When rhombohedral Ba$_{3}$BiN [R-3m] is calculated with r2SCAN+rVV10, the B$_{0}$ is 31 GPa.

When orthorhombic Sr$_{2}$LaGeN [Pnma] (temperature: 300, bands: hse06, doping: 20) is calculated with Boltzmann transport at a constant relaxation time (r2SCAN's bands fitted to HSE06's, with spin-orbit coupling), the Seebeck coefficient at 300 K and a hole concentration of 10²⁰ cm⁻³ in the constant relaxation time approximation is 65 μV/K, the hole m*$_{cond}$ at p = 10²⁰ cm⁻³ and 300 K is 0.55 mₑ, the Fermi surface complexity factor at 300 K for a hole concentration of 10²⁰ cm⁻³ is 0.8, the peak thermoelectric power factor (PF) for holes at 300 K with a constant relaxation time of 10 fs is 2.9 μW/(cm K²), the best-axis power factor S²σ at optimal hole doping at 300 K for a relaxation time of 10 fs is 5.4 μW/(cm K²) and the p-type PF_best/PF_worst at 300 K and the optimal doping for the best axis is 3.9.

We ran DFT (r2SCAN) on cubic RhPdAl$_{2}$ [Fm-3m] and found that its plasma frequency anisotropy ω$_{p}$,mid/ω$_{p}$,max along the principal axes is 1, its planar-surface α$_{s}$ is 36 %, its daylight transmittance at a film thickness of 10 nm is 52 %, its plasmonic quality factor −ε$_{1}$/ε$_{2}$ at 633 nm is 0.65, its reflectivity R(λ = 633 nm) is 54 % and its ΔR between polarizations at 633 nm is 0 points.

When Ti3Nb3Sb2 [R32] (spin-orbit: if heavy) is calculated with Eliashberg theory (on r2SCAN's linear response, with PBEsol's spin-orbit correction), the isotropic Eliashberg T$_{c}$ (r2SCAN, SOC-corrected where applicable) is 8.5 K, the T$_{c}$ (anisotropic Eliashberg, r2SCAN, any SOC correction included) is 8.7 K, the total EPC strength is 0.87, the Allen-Dynes logarithmic average frequency ω$_{ln}$ (r2SCAN, any SOC correction included) is 16.6 meV, the Sommerfeld constant from r2SCAN with any spin-orbit coupling correction included is 38.42 mJ/(mol K²) and the clean-limit London penetration depth (r2SCAN, with any spin-orbit correction) is 83 nm.

We ran DFT (r2SCAN) on orthorhombic Be$_{8}$GeSi$_{2}$As$_{2}$Se$_{7}$ [Pmm2] and found that its atomic volume is 18 Å³ per atom.

We ran r2SCAN+rVV10 on tetragonal Ag$_{2}$Sn$_{2}$Ge$_{3}$P$_{6}$ [I-42m] and found that its atomic volume is 21 Å³ per atom.

When rhombohedral B$_{3}$AsSe$_{2}$ [R3m] is calculated with optB88-vdW, the density is 4.65 g cm⁻³ and the energy relative to the most stable decomposition products is 78 meV/atom.

We ran DFT (r2SCAN) on NaRaH3 [Imma] and found that its magnetic moment per atom is 0.0 μB/atom.

We ran DFT (r2SCAN) on the (0001) surface plane of trigonal Sr$_{3}$Mg$_{2}$CdZn$_{3}$Sb$_{6}$ [P3m1] and found that its surface formation energy is 0.3 J/m².

When monoclinic SbClF$_{6}$ [C2/m] is calculated with hybrid DFT (HSE06), the computed band-gap energy is 4.2 eV.

When ZnGa2GeN4 [I-42m] (temperature: 300) is calculated with DFT (r2SCAN), the largest principal value of the r2SCAN BTE lattice thermal conductivity tensor at 300 K is 91.89 W m⁻¹ K⁻¹, the Tr(κ$_{L}$)/3 of the isotopically pure material at 300 K (BTE, r2SCAN functional) is 98.07 W m⁻¹ K⁻¹, the τ$_{4ph}$⁻¹/τ$_{tot}$⁻¹ for heat-carrying modes (r2SCAN-BTE, T = 300 K) is 3.4 %, the r2SCAN BTE mean free path Λ$_{50}$ at 50% thermal conductivity accumulation at 300 K is 351.7 nm, the κ$_{lat}$ along the a axis at 300 K from the phonon Boltzmann equation in r2SCAN is 86.96 W m⁻¹ K⁻¹ and the κ$_{ph}$(300 K) parallel to b from the Peierls–Boltzmann equation at the r²SCAN level is 86.96 W m⁻¹ K⁻¹.

We ran Boltzmann equation in r2SCAN+U on monoclinic Li$_{3}$Ag$_{4}$Fe$_{2}$Cr$_{3}$O$_{16}$ [Cm] (temperature: 300) and found that its average phonon linewidth-to-frequency ratio at 300 K from the Boltzmann transport equation with r2SCAN+U is 16.36 %.

We ran DFT (r2SCAN) on triclinic Ba$_{2}$Ta$_{5}$Nb$_{9}$WO$_{32}$ [P1] and found that its enthalpy of formation is -2.9 eV atom⁻¹.

When MgNi3O7 [R-3] (temperature: 300) is calculated with Boltzmann equation in r2SCAN+U, the r2SCAN+U BTE lattice thermal conductivity κ$_{lat}$ at 300 K, averaged over x, y and z is 33.66 W m⁻¹ K⁻¹, the smallest principal value of the lattice thermal conductivity tensor at 300 K from the Boltzmann transport equation with r²SCAN+U is 6.16 W m⁻¹ K⁻¹, the ratio of κ$_{ph}$ along the most conductive direction to that along the least conductive (300 K, Boltzmann equation, r²SCAN+U) is 7.70, the mean phonon Γ/ω (r2SCAN+U, 300 K) is 0.6 % and the r2SCAN+U coherence fraction κ$_{C}$/(κ$_{P}$ + κ$_{C}$) at 300 K is 1 %.

We ran DFT (r2SCAN) on orthorhombic Pt$_{2}$TiO$_{6}$ [Pbcn] and found that its magnetic moment per atom is 0.0 μB/atom.

We ran r2SCAN+rVV10 on orthorhombic KMgHF$_{2}$ [Pmma] and found that its B$_{0}$ is 62 GPa.